* ordered Al0.8Ga0.2P0.4As0.6 in Cm: GFN1-xTB (tight binding) ΔE_mix vs. Imm2 Al5P2As3 and Imm2 Ga5P2As3 -20.64 meV/atom